First-principles data

r2SCAN meta-GGA gives an H-occupied O vacancy in amorphous In-Si oxide with In:Si = 5:1 (averaged over sites) (remark: a learned potential made the glass; not checked against measurements) a reaction energy per H of filling the vacancy from H2 gas (negative if favourable) (charge 0 when empty and +1 when filled, Fermi level at the conduction band minimum) of -0.83 eV and a reaction energy per H of filling the vacancy from H2 gas (negative if favourable) (charge +2 when empty and +1 when filled, Fermi level at the conduction band minimum) of 0.04 eV.